We ran DFT-LDA on BiSbOS2 [P4/nmm] and found that its lowest optical phonon at the zone centre (negative if imaginary) is -114.6 cm⁻¹.